First-principles data

Task: estimate the DFT (r2SCAN) result for an O atom (bonded to 3 In; 3.12 Å from the defect) at an O vacancy holding two H (charge +2; as one H on metal and a hydroxyl; the missing O was bonded to 2 In, 1 Ga and 1 Zn; nearest metals Zn at 2.0 Å, Ga at 2.1 Å, In at 2.6 Å, In at 2.7 Å and Ga at 3.3 Å) in low-density amorphous InGaZnO4 (4.75 g/cm³) (remark: such values missed their lab check; a learned potential made the glass).
Answer: C_Q(¹⁷O) 5.33 MHz and asymmetry parameter η of the electric field gradient tensor 0.62